DFT results

LiPuHfS4 (space group Imma) / r2SCAN meta-GGA / zz component of the Li electric-field-gradient tensor in its principal axis system: 0.019 ×10²¹ V/m² / EFG asymmetry (Li): 0.05 / magnitude of C_Q(Li): 0.018 MHz / highest Li NQR frequency: 0.009 MHz / zz component of the Hf electric-field-gradient tensor in its principal axis system: -8.19 ×10²¹ V/m² / EFG asymmetry (Hf): 0.21
LaAu₃Zn₄ (space group P4/mmm, no. 123) / r2SCAN meta-GGA / zz component of the La electric-field-gradient tensor in its principal axis system: 7.54 ×10²¹ V/m² / EFG asymmetry (La): 0.00 / magnitude of C_Q(La): 37.5 MHz / highest La NQR frequency: 8.04 MHz / zz component of the Zn electric-field-gradient tensor in its principal axis system: -1.80 ×10²¹ V/m² / EFG asymmetry (Zn): 1
triple perovskite Ba₃NiNb₂O₉ / r2SCAN+U / zz component of the Ni electric-field-gradient tensor in its principal axis system: 0.069 ×10²¹ V/m² / EFG asymmetry (Ni): 0.09 / magnitude of C_Q(Ni): 0.271 MHz / highest Ni NQR frequency: 0.136 MHz / zz component of the Nb electric-field-gradient tensor in its principal axis system: 0.85 ×10²¹ V/m² / EFG asymmetry (Nb): 0.02
Ca₂ZnGe₃ (space group Pmm2, no. 25) / r2SCAN meta-GGA / zz component of the Zn electric-field-gradient tensor in its principal axis system: 4.49 ×10²¹ V/m² / EFG asymmetry (Zn): 0.28 / magnitude of C_Q(Zn): 13.3 MHz / highest Zn NQR frequency: 3.92 MHz
Mn2O(BO3) (space group P21/c) / r2SCAN+U / zz component of the B electric-field-gradient tensor in its principal axis system: 2.68 ×10²¹ V/m² / EFG asymmetry (B): 0.20 / magnitude of C_Q(B): 2.63 MHz / highest B NQR frequency: 1.32 MHz
Ni₂RhGa (space group P4/mmm, no. 123) / r2SCAN meta-GGA / zz component of the Ga electric-field-gradient tensor in its principal axis system: 2.93 ×10²¹ V/m² / EFG asymmetry (Ga): 0.00 / magnitude of C_Q(Ga): 12.1 MHz / highest Ga NQR frequency: 6.05 MHz
V₂WRu₅ (space group Pbam, no. 55) / r2SCAN meta-GGA / zz component of the V electric-field-gradient tensor in its principal axis system: 1.99 ×10²¹ V/m² / EFG asymmetry (V): 0.68 / magnitude of C_Q(V): 2.50 MHz / highest V NQR frequency: 0.510 MHz / zz component of the W electric-field-gradient tensor in its principal axis system: 10.7 ×10²¹ V/m² / EFG asymmetry (W): 0.16
TiPt₉Zn₂ (space group P4/mmm, no. 123) / r2SCAN meta-GGA / zz component of the Ti electric-field-gradient tensor in its principal axis system: -0.31 ×10²¹ V/m² / EFG asymmetry (Ti): 0.00 / magnitude of C_Q(Ti): 1.86 MHz / highest Ti NQR frequency: 0.398 MHz / zz component of the Zn electric-field-gradient tensor in its principal axis system: 0.40 ×10²¹ V/m² / EFG asymmetry (Zn): 0.00
Eu2GeO4(CO3) (space group P-1) / r2SCAN meta-GGA / zz component of the Ge electric-field-gradient tensor in its principal axis system: 5.83 ×10²¹ V/m² / EFG asymmetry (Ge): 0.40 / magnitude of C_Q(Ge): 27.6 MHz / highest Ge NQR frequency: 4.55 MHz / zz component of the C electric-field-gradient tensor in its principal axis system: 3.02 ×10²¹ V/m² / EFG asymmetry (C): 0.11
Sr₂TiVO₆ (space group C2/m, no. 12) / r2SCAN+U / zz component of the Sr electric-field-gradient tensor in its principal axis system: -0.96 ×10²¹ V/m² / EFG asymmetry (Sr): 0.27 / magnitude of C_Q(Sr): 7.09 MHz / highest Sr NQR frequency: 1.18 MHz / zz component of the Ti electric-field-gradient tensor in its principal axis system: -1.18 ×10²¹ V/m² / EFG asymmetry (Ti): 0.25
Sc₄ZrIn₃ (space group I4/mmm, no. 139) / r2SCAN meta-GGA / zz component of the Sc electric-field-gradient tensor in its principal axis system: -0.90 ×10²¹ V/m² / EFG asymmetry (Sc): 0.05 / magnitude of C_Q(Sc): 4.80 MHz / highest Sc NQR frequency: 1.03 MHz / zz component of the Zr electric-field-gradient tensor in its principal axis system: 1.28 ×10²¹ V/m² / EFG asymmetry (Zr): 0.00
ScCo2BC (space group Cmcm) / r2SCAN meta-GGA / zz component of the C electric-field-gradient tensor in its principal axis system: -1.95 ×10²¹ V/m² / EFG asymmetry (C): 0.69